Q: What does WC give for bismuth substituting for tungsten (Bi_W) (11-fold site) in WAl4 (P1) (substituted fraction x = 1/6) (remark: doubtful: it includes the strain energy of another functional's geometry)?
A: The substitution energy is 3.22 eV.

Task: estimate the SOGGA result for the (11-20) facet of YSc2S3 (P-3m1) (5.6 Å thick).
Answer: density of states within about 0.2 eV of the Fermi level 0.599 states/eV per atom

Task: estimate the HSE06 result for the (110) facet of ZrTiCoPd (P4mm) (8.3 Å thick).
Answer: density of states within about 0.2 eV of the Fermi level 0.586 states/eV per atom

Q: What does GGA-PBEsol give for a 2D sheet of Hf6Zr2Ti2Se19Cl?
A: The work function is 5.09 eV.

Q: What does HSE12 give for a neutral yttrium-on-iron antisite defect (Y_Fe) in Y2Fe2CSi2 (C2/m) (supercell size: 28 atoms)?
A: The density of states within about 0.4 eV of the Fermi level is 0.270 states/eV per atom.

Task: estimate the HSE06 result for lead substituting for tin (Pb_Sn) (site 6 of 7) in Sn7GeSi6 (R3m) (substituted fraction x = 1/21).
Answer: density of states within about 0.4 eV of the Fermi level 0.104 states/eV per atom

Q: What does HSE06 give for a neutral vacant aluminum site (Va_Al) (next to 6 Al, 2 Cu and 2 Pt) in Pt3Cu2Al10 (I4/mmm) (supercell size: 30 atoms, reference: pure elements) (remark: doubtful: it includes the strain energy of another functional's geometry)?
A: The defect formation energy is 2.36 eV.

Q: What does GGA-PBEsol give for Hf5ZrSi3 (Amm2)?
A: The calculated band gap is 0.00 eV.

Task: estimate the GGA-PBEsol result for erbium substituting for aluminum (Er_Al) (site 1 of 2) in In3Ga3Al2As8 (Cm) (substituted fraction x = 1/6).
Answer: lattice constant a 7.176 Å, lattice constant b 4.143 Å, lattice constant c 27.15 Å, mean distance from the doped site to its 4 nearest neighbours 2.753 Å and change in volume per atom 1.533 %

Task: estimate the HSE12 result for AgInSe2 (R-3m).
Answer: density of states within about 0.4 eV of the Fermi level 0.165 states/eV per atom

Q: What does GGA-PBEsol give for the (110) surface of Mn2FeAs (F-43m) (10.0 Å film) (remark: doubtful)?
A: The surface energy is 1.88 J/m2.

Task: estimate the r2SCAN+D3(BJ)-ATM result for Mo substituting for Nb in Cs5Nb2S4Cl9 (Immm) (1 in 4).
Answer: net spin moment of the cell 1 μB and largest spin moment on one atom 0.739 μB

Task: estimate the r²SCAN result for a neutral chromium-on-zirconium antisite defect (Cr_Zr) (site 3 of 3) in Zr6CrN7 (R-3m) (supercell size: 42 atoms, reference: pure elements).
Answer: defect formation energy 2.94 eV

Q: What does r2SCAN+D3(BJ)-ATM give for the (010) facet of Ti3Mo5 (C2/m) (4.5 Å thick)?
A: The density of states within about 0.2 eV of the Fermi level is 1.508 states/eV per atom.

Task: estimate the HSE06 result for the (11-20) surface of MgCdS2 (R3m) (6.1 Å film).
Answer: calculated smallest direct gap 3.331 eV

Q: What does r2SCAN+rVV10 give for FeSO4 (Pnma)?
A: The largest spin moment on one atom is 3.526 μB.
Measurements on FeSO4 (CrVO4 type, Cmcm) find an ordered moment of 4.1 μB (for Fe).